Simulation summary

crystal	symmetry	case	functional	remark	isotropic ¹⁹F hyperfine coupling a [MHz]	axial ¹⁹F hyperfine coupling b (A∥ = a + 2b) [MHz]
zircon (ZrSiO4)	-	La_Zr-F_O associate, charge -1, spin 1/2, about Cs symmetry, nucleus: F with 1 Si at 1.65 Å, 1 Zr at 2.38 Å and 1 La at 2.54 Å, part of the defect, 2.38 Å from the atom with the most spin	r²SCAN on HSE06 geometries	this charge is never the stable one; in a test radical the isotropic part was over 25% off the all-electron value	12.2	11.5
wurtzite GaN	P63mc	F on N's site next to F on N's site, charge +1, spin 1/2, about C1 symmetry, nucleus: F with 2 Ga at 1.94 to 2.02 Å and 1 F at 2.22 Å, part of the defect, 4.18 Å from the atom with the most spin	DD-PBE0 on HSE06 geometries	this charge is never the stable one; rough, as it's sensitive to the k-mesh	4.66	0.77
monoclinic InGaZnO4	P2/m	F_i-W_In associate, Ga and Zn ordered in rows, charge +1, spin 1/2, on the In site with 6 O at a mean 2.19 Å, about Cs symmetry, nucleus: F with 2 In at 2.19 Å, 3 O at 2.21 to 2.46 Å and 1 Ga at 2.33 Å, part of the defect, 3.52 Å from the atom with the most spin	PBEsol on HSE06 geometries	sensitive to the k-mesh; rough, as it's sensitive to the k-mesh; in a test radical the isotropic part was over 25% off the all-electron value	4.41	-2.76